Simulation summary

Calculations on orthorhombic cobalt digermanide (CoGe2) (Cmce) (external pressure of 2 GPa) with DFT-PBEsol yield a unit cell dimension a of 10.73 angstrom, a lattice constant b of 5.573 angstrom, a c lattice constant of 5.574 angstrom, a density ρ of 8.137 g/cm^3, a mean NN distance of 2.433 angstrom and a minimum distance from Ge to its nearest neighbors of 2.428 angstrom. Experimentally, CoGe2 (face-centered orthorhombic) at ambient pressure has a density of 7.5 g/cm³.